According to r2SCAN, a substitutional indium impurity at the aluminum site (In_Al) (site 1 of 2) in monoclinic AlGa3N3As [Cm] (site fraction 1/4) has a substitution energy of 2.3 eV. According to r2SCAN, monoclinic Zn5Sc2Lu4Si [Cm] has a mean distance from Sc to its 8 nearest neighbours of 2.954 Å and a mean distance from Lu to its 8 nearest neighbours of 2.954 Å. At the BLYP level, a substitutional sulfur impurity at the oxygen site (S_O) in hexagonal IrCaO3 [P6322] (site fraction 1/18) shows a density of states within about 0.4 eV of the Fermi level of 0.424 states/eV per atom. According to r²SCAN-L, trigonal Al3GaN3Sb [P3m1] has a density of states within about 0.2 eV of the Fermi level of 0.134 states/eV per atom. According to r2SCAN, the neutral titanium vacancy (Vac_Ti) (site 2 of 2) in orthorhombic VTi3O8 [Immm] (36-atom simulation cell, with respect to the elemental phases) (remark: doubtful: it includes the strain energy of another functional's geometry) has a formation energy of 10.4 eV. At the OFR2 level, tetragonal CuDyOSe [P4/nmm] (remark: not the ground state) shows a density of states within about 0.2 eV of the Fermi level of 0.984 states/eV per atom, a spin polarisation near the Fermi level of -89.99 % and a largest spin moment on one atom of 4.711 μB. At the r2SCAN level, a substitutional sulfur impurity at the phosphorus site (S_P) (site 1 of 3) in hexagonal Co12Y2P7 [P-6] (site fraction 1/14) shows a substitution energy of 0.9 eV. According to HSEsol, the (100) tetragonal AlAu2Ti5 surface [I4/mmm] (4.0 Å thick) has a density of states within about 0.2 eV of the Fermi level of 0.938 states/eV per atom.